Crystal; Space group; System; Functional; Shortest Ga-N distance (among the unstrained crystal's neighbours, at the highest stress) [Å]; Longest Ga-N distance (among the unstrained crystal's neighbours, at the highest stress) [Å]
GaN; P63mc; wurtzite structure, under a constant hydrostatic pressure of 4 GPa, in tension along [0001], other stresses relaxed, stress and strain counted from the hydrostatic state; DFT-r2SCAN; 1.94; 2.24